Calculated properties

Formula, System, Theory, Remark, log10 of the relative uptake rate on Mo(110) versus Al₂O₃ at 150 °C, log10 of the relative uptake rate on Mo(110) versus Al₂O₃ at 250 °C, log10 of the relative uptake rate on Mo(110) versus Al₂O₃ at 350 °C
clean (110) surface of molybdenum in comparison with amorphous Al₂O₃ bearing 7.2 OH per square nanometer, "initial uptake of diethylzinc with no inhibitor, precursor at 10 Pa", transition-state theory on optB88-vdW//r2SCAN+rVV10 (no better than guessing on published processes), "r2SCAN+rVV10 missed its lab check on sticking probabilities; first steps on ideal surfaces, not a film's selectivity; one patch of a glass that a learned potential made; the slab has a lower form; this approach missed its lab check on selectivity; uptake on Mo(110) may be too high", 0.0, 0.1, 0.4